Calculated properties

r2SCAN predicts that Ni4Sb4Zr3 in I-42m, #121 has a volume per atom of 20.1 Å^3/atom.
r2SCAN+rVV10 gives AgBa2ClO2 in R-3m, #166 a volume per atom of 25.6 Å^3/atom.
r2SCAN gives B4Co4Na in P42/n, #86 a mass density of 5.72 g/cm3, a formation energy with respect to competing phases of 78 meV atom⁻¹, an atomisation energy per atom of 5.15 eV atom⁻¹ and an electronic density of states at the Fermi level N(E_F) of 0.33 per eV per atom.
r2SCAN predicts that PbAl2O4 in Ama2 has a formation energy per atom of -2.71 eV atom⁻¹.
G0W0 with spin-orbit coupling gives AsInS3 in Cm, #8 a computed VBM–CBM gap of 1.56 eV.
r2SCAN gives B2DyIr3 in P6/mmm, #191 a volume per atom of 13.3 Å^3/atom.
r2SCAN+U gives Mg2MnO6W in R3, #146 a B_0 of 148 GPa.
r2SCAN+rVV10 gives a (0001)-oriented surface of Nb3NiS6 in P6322, #182 a WF of 4.99 eV.
HSE06 gives Magnéli phase V5O9 in P-1 a HSE06 band gap of 0.83 eV. Measurements on V5O9 (P-1) find a band gap of 0.2 eV.
r2SCAN predicts that ZrTaN3 in Pnma has a volume per atom of 10.6 Å^3/atom.
r2SCAN gives NbO6RhSr2 in R-3, #148 a B_0 of 184 GPa.
r2SCAN gives AsCuSe in Pbcn, #60 a mass density of 5.62 g/cm3, a formation energy with respect to competing phases of -30 meV atom⁻¹ and an atomisation energy per atom of 3.27 eV atom⁻¹. As measured, it has a density of 5.5 g/cm³ (single crystal, measured density).
r2SCAN+rVV10 predicts that N3PSi in Pmn21, #31 has a volume per atom of 11.1 Å^3/atom.
r2SCAN+DMFT at 600 K with a fixed double counting predicts that ThNi2 in P6/mmm has a relative DMFT spectral weight of the magnetic ions at the poorer gap edge (taken as 0 for no gap or a gap set by a wide band) of 0.00 %.
r2SCAN gives Bi3Ir3O11 in Pn-3 a mass density of 11.03 g/cm3, a formation energy with respect to competing phases of -9 meV atom⁻¹, an atomisation energy per atom of 4.60 eV atom⁻¹ and an electronic density of states at the Fermi level N(E_F) of 0.20 per eV per atom.
diffusion Monte Carlo on cohesion (with LDA's fixed nodes) predicts that Sr2O(CN2) in Pnma has a DMC cohesive energy of 5.42 eV atom⁻¹.